Simulation summary

CuMn3Cr8Se16 (R3m); r2SCAN meta-GGA; slope of ln(magnetic moment) vs. ln(volume) 0.37; bulk modulus of elasticity 75.7 GPa
orthorhombic SrNiZr2N4 (strontium nickel zirconium nitride) (Cmcm); r2SCAN meta-GGA; slope of ln(magnetic moment) vs. ln(volume) 0.63; bulk modulus of elasticity 174 GPa